Q: What does rVV10 give for CH4N2S in P21212, no. 18 (P = 0.5 GPa) (remark: doubtful)?
A: The hole effective mass (harmonic mean over directions) is 1.686 m_e.

Task: estimate the r2SCAN+D3(BJ) result for Ga7AlTe3Se5 in P3m1, no. 156 ((0001) biaxial strain, ε_∥ = +1.5%, ε_⊥ = 0).
Answer: hole effective mass (harmonic mean over directions) 0.306 m_e, elastic strain energy 3.947 meV/atom and average of the two in-plane principal stresses (tension taken as positive) 1.634 GPa

Q: What does r2SCAN+D3(BJ) give for CaMgTi4O10 in Amm2, no. 38 (uniaxially strained by -1% along [001])?
A: The hole effective mass (harmonic mean over directions) is 2.513 m_e, the elastic strain energy is 0.451 meV/atom and the applied uniaxial stress (σ > 0 for tension) is -1.058 GPa.

Task: estimate the HSE06+D3(BJ) result for NdOI in P4/nmm, no. 129.
Answer: hole effective mass (harmonic mean over directions) 0.656 m_e and largest atomic spin magnetic moment 2.898 Bohr magnetons

Task: estimate the DFT-LDA result for BiTeF in P3m1.
Answer: hole effective mass (harmonic mean over directions) 0.407 m_e

Q: What does r2SCAN+D3(BJ) give for S in P3221, no. 154 (biaxial ε_∥ = +1.5%, (11-20) plane)?
A: The hole effective mass (harmonic mean over directions) is 1.385 m_e, the elastic strain energy is 2.534 meV/atom and the average of the two in-plane principal stresses (tension taken as positive) is 1.210 GPa.

Q: What does LDA (VWN) give for LiTiRhPb in F-43m (remark: doubtful)?
A: The hole effective mass (harmonic mean over directions) is 0.971 m_e.

Task: estimate the HSE06 hybrid DFT result for Ca3Nb2O8 in R-3m, no. 166 (remark: doubtful).
Answer: hole effective mass (harmonic mean over directions) 1.805 m_e

Q: What does rSCAN give for LiBSe2 in I-42d, no. 122 (uniaxially strained by -1% along [001])?
A: The hole effective mass (harmonic mean over directions) is 0.386 m_e, the median energy of optical excitations is 6.354 eV, the elastic strain energy is 0.208 meV/atom and the applied uniaxial stress (σ > 0 for tension) is -0.361 GPa.

Q: What does HLE16 give for Ga6P4SbAs in C222, no. 21?
A: The hole effective mass (harmonic mean over directions) is 0.211 m_e.

Q: What does DFT (PBEsol) give for CsLuCdS3 in Cmcm, no. 63?
A: The hole effective mass (harmonic mean over directions) is 0.606 m_e.

Q: What does r2SCAN meta-GGA give for LiAuH2S2 in Pm?
A: The hole effective mass (harmonic mean over directions) is 0.459 m_e.